| formula | system | method | remark | ΔG_rxn (25 °C, each gas at 1 bar) [eV] | ΔG_rxn (400 °C, each gas at 1 bar) [eV] | ΔG_rxn (900 °C, each gas at 1 bar) [eV] |
|---|---|---|---|---|---|---|
| a-Si₄O₅N₂ | reaction Si-O + H2O → Si-OH + H-O of one molecule with one Si-O bond, one representative site, d(Si–O) = 1.61 Å, ∠Si–O–Si = 149°, attacked Si bound to 3 O + 1 N, leaving O to 2 Si | r²SCAN+rVV10 | this method missed its lab check on reaction energies; a learned potential made the glass; other bonds change too | 1.69 | 2.34 | 3.17 |